DFT results

Calculations on V_O+NH near the interface of amorphous Al2O3 on amorphous InGaZnO4 (0.4 Å from interface 2 on the amorphous Al2O3 side) with HISS (remark: one site in one model; not checked against measurements) yield a binding energy of NH at the defect relative to a free NH radical (positive if bound), same charge 0 before and after of 5.35 eV.
With DFT (r2SCAN), we obtain for V_O+NH near the interface of amorphous HfO2 on amorphous In2O3 (1.3 Å from interface 1 on the amorphous In2O3 side) (remark: one site in one model; a nearby site is lower; a lower state of another sort isn't counted; a lower structure may be missing; the passivant doesn't stay bonded at the defect; includes a wider rearrangement of the stack; not checked against measurements) a NH binding energy referenced to the free radical (EF at the valence band edge EV of amorphous In2O3, positive if favorable) of 3.59 eV and a binding energy of NH relative to the free radical (Fermi energy at the centre of the band gap of amorphous In2O3, positive if favourable) of 2.47 eV.
Calculations on V_O+NH near the interface of amorphous HfO2 on amorphous InGaZn4O7 (0.6 Å from interface 1 on the amorphous InGaZn4O7 side) with DFT (r2SCAN) (remark: one site in one model; not checked against measurements) yield a binding energy of NH at the defect relative to a free NH radical (positive if bound), same charge +1 before and after of 3.96 eV and a binding energy of NH at the defect relative to a free NH radical (positive if bound), same charge 0 before and after of 5.57 eV.
Calculations on V_O+NH near the interface of amorphous SiO2 on amorphous InGaZnO4 (0.8 Å from interface 1 on the amorphous InGaZnO4 side) with HISS (remark: one site in one model; not checked against measurements) yield a binding energy of NH at the defect relative to a free NH radical (positive if bound), same charge +1 before and after of 4.66 eV and a binding energy of NH at the defect relative to a free NH radical (positive if bound), same charge 0 before and after of 6.30 eV.